Calculated properties

gaseous Zr(vinyl)4, name: tetravinylzirconium
functional: ωB97M-V//ωB97X-D3(BJ)
C 2p component of the MO emptied upon vertical ionization: 63 %
H 1s component of the MO emptied upon vertical ionization: 18 %
Zr 5s component of the MO emptied upon vertical ionization: 10 %
C 2s component of the MO emptied upon vertical ionization: 6 %
r_rms of the orbital vacated on vertical ionisation: 2.5 angstrom

the first transition state in the aqueous cleavage of the Zr-O bond of Zr(OH)2F-OZr(OH)3 (a cluster model of ZrO2) by HF2⁻, 3 further explicit waters, etchant at 1 mol/L, a path on which the metal first binds the new group; at this point: Zr-F forms
functional: ωB97M-V/SMD//B3LYP-D4
WBI of the Zr–O bond to the leaving group: 0.54
partial charge on the central Zr from IAO population analysis: 1.83 e
IAO charge on the leaving O: -0.82 e
WBI of the forming Zr–F bond: 0.07

diamond-cubic Ge [Fd-3m], O on Ge's site, at the measured lattice, charge 0, C2v symmetry, local vibrational mode: the highest of 2, an asymmetric Ge-O-Ge stretch
functional: r²SCAN
remark: a nearby empty level may soften the modes too much
harmonic wavenumber: 628 1/cm
harmonic mode frequency ω (64-site supercell, Brillouin zone sampled at one point): 606 1/cm
harmonic LVM frequency with the defect's ¹⁶O replaced by ¹⁸O: 596 1/cm

gas-phase dissociative electron attachment e⁻ + InH(OiPr) → In(OiPr) + H⁻
functional: ωB97M-V//ωB97X-D3(BJ)
remark: not checked against measurements
0 K thermochemical threshold energy: 0.14 eV

reactant complex of the gas-phase oxidative addition Ir(EtCp) + H2O → IrH(EtCp)(OH), triplet spin state
functional: ωB97M-V//ωB97X-D3(BJ)
remark: not checked against measurements; strong spin-orbit coupling is left out
relative enthalpy at 298 K (vs. separated reactants): -88.7 kJ mol⁻¹

β-gallium oxide [C2/m], Va_Ga center, Ga site in a shell of 4 O, mean radius 1.84 Å, charge states 0 and -1 with net moments of 1 μB and 2 μB respectively, the 0 state being metastable
functional: HSE
remark: one charge is never the lowest (negative U); may be a broken-symmetry spin state; the host also self-traps holes; such energies were too low in their lab check
vertical PL energy, valence band hole captured by the defect at q = -1: 0.14 eV
vertical photoionization energy for hole emission from charge state 0: 2.66 eV

(2×1)-reconstructed Si(100) carrying one H on every dimer atom, etch step (*O)(*Si)(*SiH)SiH + H2O2(g) → (*O)(*SiH)SiH(OH) + *Si(OH) (H2O2 breaking the Si-Si back bond; O inserted in one of its back bonds), lateral cell area of 1.18 nm²
functional: r²SCAN+rVV10
zero-point energy correction to the reaction energy, from separated reactants to product: 0.07 eV

[001] symmetric tilt GB Σ13(510) of fcc-Ir
functional: r²SCAN
remark: not checked against measurements
work of separation, W_sep: 4.68 J/m2

product complex of the gas-phase reaction RuCp2 + Si(NH2)4 → Ru(NHSi(NH2)3)Cp + CpH, singlet; second reactant: a molecular model of an amino group; surface modeled: silicon nitride
functional: ωB97M-V//ωB97X-D3(BJ)
remark: not checked against measurements
relative enthalpy at 298 K (vs. separated reactants): 158.6 kJ mol⁻¹

MeOH adsorbed on bare α-Al2O3(0001), associative (non-dissociative) adsorption at 0.73 nm⁻²
functional: HSE06-D3//r²SCAN+rVV10
adsorption energy E_ads (negative = exothermic): -1.60 eV

gaseous Fe(PF3), name: (trifluorophosphine)iron
functional: B2GP-PLYP-D3(BJ)//ωB97X-D3(BJ)
remark: not checked against measurements; spin-contaminated
VDE (anion): 1.07 eV

clean (001) surface of C54-type TiSi2, reaction Si(nPr)(OMe)3 → C6H15O3Si* + H* (by C-H scission; Si(nPr)(OMe)3 = trimethoxy(propyl)silane), lateral cell area: 1.57 nm²
functional: RPBE//r²SCAN+rVV10
remark: r2SCAN+rVV10 missed its lab check on barriers; a lower, reacted state exists; includes a rearrangement of the surface; the slab has a lower form
activation energy from the adsorbed state: 0.98 eV

BO* → B* + O* on Si-terminated TaSi2(10-12)
functional: harmonic transition-state theory on r²SCAN+rVV10//rev-vdW-DF2
remark: the same calculation in rev-vdW-DF2 missed its lab check on barriers; the surface itself rearranges
log10 of the site-normalized backward rate constant in s⁻¹ at unit coverages, 300 °C: 0.2

undercoordinated Si atom with a dangling bond and bonds to one O and two Si near the dielectric-semiconductor interface in model 2 of the HfO2/SiO2/Si(001) stack, 0.5 Å into the Si from interface 1, the upper (001) face of Si against SiO2, total charge +1, reaction: Si-H + H on an anion → bare Si + H2
functional: r²SCAN
remark: one path at one site in one model; the reactants have a lower arrangement; the same calculation in HSE06 missed its lab check
activation barrier in the forward direction: 0.74 eV
ΔE = E_final − E_initial: 0.01 eV

fcc Rh Σ5 (210)[001] symmetric tilt grain boundary with Cu segregant, segregant areal density 1.24 nm^-2
functional: RPBE
remark: the same calculation in r2SCAN missed its lab check
solute segregation energy from its most stable site in bulk Rh to the most favourable segregation site (negative for exothermic segregation): -0.20 eV

clean Cu(111), surface Cu atom (bonded to 9 Cu, and to O of the adsorbate; 0.1 Å above the adsorbate-free surface's top heavy atom) beside intact adsorbed H2O2, adsorbed at a surface density of 1.14 × 10¹⁴ per cm²
functional: r²SCAN on r²SCAN+rVV10 geometries
remark: at best metastable, as a reacted form is lower
ground-state QTAIM charge of Cu: 0.14 e
Q_Bader of Cu (final state, incl. core-hole charge): 0.64 e